Computed values

r2SCAN+rVV10 run on BiGaO5C (No. 57) finished: theoretical density = 6.26 g/cm3, energy above the lowest-energy combination of other phases = 103 meV atom⁻¹, cohesive energy = 5.02 eV atom⁻¹
DFT (r2SCAN) run on Mn2Co4SiAs (P4/mmm) finished: total magnetic moment per atom = 1.38 μ_B/atom
r2SCAN+rVV10 run on Ir2AsO5 (No. 14) finished: ΔEf = -0.91 eV atom⁻¹
DFT (r2SCAN) run on CoFeLu2C2 (No. 115) finished: theoretical density = 9.31 g/cm3, energy above the lowest-energy combination of other phases = 61 meV atom⁻¹, cohesive energy = 5.90 eV atom⁻¹, N(EF) = 0.35 per eV per atom
r2SCAN+rVV10 run on GeSeS3 (No. 166) finished: theoretical density = 3.36 g/cm3, energy above the lowest-energy combination of other phases = 292 meV atom⁻¹, cohesive energy = 3.15 eV atom⁻¹, N(EF) = 0.40 per eV per atom
harmonic phonons (r2SCAN+U, with PBEsol+U's Born charges) run on CaNiO2 (Fd-3m) finished: r2SCAN+U frequency of the lowest zone-center optical mode (imaginary reported as negative) = 158 1/cm, highest zone-centre mode frequency from r²SCAN+U, neglecting LO–TO splitting = 529 1/cm, lowest phonon frequency at cell-doubling wave vectors (r2SCAN+U, negative if imaginary) = 120 1/cm, wavenumber of the largest imaginary mode at the r²SCAN+U level (written as negative, 0 if absent) = 0 1/cm, maximum phonon frequency ω_max calculated with r²SCAN+U = 580 1/cm, centroid of the r2SCAN+U phonon DOS = 314 1/cm
r2SCAN+rVV10 run on GaSnTaS5 (P-3) finished: V/N = 21.7 Å3/atom
DFT (r2SCAN) run on Ru2CaO4 (No. 14), no spin finished: V/N = 10.7 Å3/atom
DFT (r2SCAN) run on MgInSi (P-1) finished: ΔEf = -0.04 eV atom⁻¹
DFT (r2SCAN) run on tetrairon nitride (Fe4N) (No. 166) (remark: the magnetic order is undecided) finished: total magnetic moment per atom = 2.21 μ_B/atom; vs measured: Fe4N (γ', Pm-3m): saturation moment per atom = 1.8 μB (0 K)
r2SCAN+rVV10 run on BiSc2Se5 (C2/m) finished: V/N = 25.5 Å3/atom
DFT (r2SCAN) run on HgTiNa (No. 25) finished: theoretical density = 6.45 g/cm3, energy above the lowest-energy combination of other phases = 59 meV atom⁻¹, cohesive energy = 2.21 eV atom⁻¹, N(EF) = 0.58 per eV per atom
r2SCAN+rVV10 run on IrBi2Te5 (No. 10) finished: total magnetic moment per atom = 0.00 μ_B/atom
hybrid DFT (HSE06) run on FeCu2F6 (No. 15) finished: ΔEf = -2.06 eV atom⁻¹
hybrid DFT (HSE06) run on ThCrS3 (No. 62) finished: computed band-gap energy = 1.92 eV
DFT (r2SCAN) run on TiCr3B8 (R3m) finished: ΔEf = -0.51 eV atom⁻¹
DFT (r2SCAN) run on (118)-oriented Mn2Sr2OSe2F2 surface (No. 139) finished: surface energy = 0.68 J/m²
hybrid DFT (HSE06) run on WNa4O5 (No. 14) finished: computed direct gap Eg^dir = 5.16 eV, computed Eg (with SOC) = 5.06 eV
DFT (r2SCAN) run on InTi3N5 (Cm) finished: ΔEf = -1.21 eV atom⁻¹
r2SCAN+rVV10 run on HgAgBr3 (No. 31) finished: elastic shear modulus = 8 GPa, E = 21 GPa
DFT (r2SCAN) run on Sn2AgHf (No. 119) finished: V/N = 21.2 Å3/atom
DD-r2SCANH with spin-orbit coupling run on BaCO3 (P-62m) finished: computed band-gap energy = 7.10 eV
DFT (r2SCAN) run on NiHgO3 (No. 167) finished: theoretical density = 9.83 g/cm3, energy above the lowest-energy combination of other phases = 225 meV atom⁻¹, cohesive energy = 3.20 eV atom⁻¹, N(EF) = 0.22 per eV per atom
r2SCAN+U run on SrMgHf2O6 (P42/nmc), no spin finished: computed band-gap energy = 4.94 eV